DFT results

DFT-PBEsol run on intermetallic CaSn₂Bi₂ (#63) finished: a-axis lattice constant = 4.676 Å, unit-cell parameter b = 26.31 Å, unit-cell edge length c = 4.622 Å, crystallographic density D_x = 8.124 g cm⁻³, ⟨d_NN⟩ = 3.280 Å, minimum nearest-neighbour distance = 3.254 Å
r²SCAN+D3(BJ)+SOC run on zirconium titanium niobium nitride ZrTiNbN₃ (#15) finished: density of states within about 0.4 eV of the Fermi energy = 0.408 states/eV per atom
DFT-r2SCAN run on PdCu3 (P63/mmc), neutral H interstitial, 24-atom cell finished: largest displacement of a host atom = 0.046 Å
B1WC run on zircon-type ZrSiO₄ finished: computed maximum gap around the Fermi energy = 6.231 eV, computed E_gap (HOMO-LUMO) = 6.231 eV [observed: band gap = 6.5 eV (body-centred tetragonal, approximate experimental value)]